bare Cu(111) versus amorphous HfO2 with 6.7 OH per nm², initial uptake of HfCl4 after the inhibitor bis(dimethylamino)dimethylsilane (100 Pa; a layer with a one-molecule gap in each cell wherever it stays), precursor at 10 Pa by transition-state theory on r2SCAN+rVV10 (no better than guessing on published processes) (remark: this method missed its lab check on sticking probabilities; first steps on ideal surfaces, not a film's selectivity; one patch of a glass that a learned potential made; the limits are for a further step that takes 1 s or no time; this approach missed its lab check on selectivity; uptake on HfO2 may be too high) → lower limit of log10 of the uptake rate on Cu(111) over that on HfO2 (150 °C) -3.0, lower limit of log10 of the uptake rate on Cu(111) over that on HfO2 (250 °C) -5.5, lower limit of log10 of the uptake rate on Cu(111) over that on HfO2 (350 °C) -7.2, upper limit of log10 of the uptake rate on Cu(111) over that on HfO2 (150 °C) 0.0, upper limit of log10 of the uptake rate on Cu(111) over that on HfO2 (250 °C) 0.0, upper limit of log10 of the uptake rate on Cu(111) over that on HfO2 (350 °C) 0.0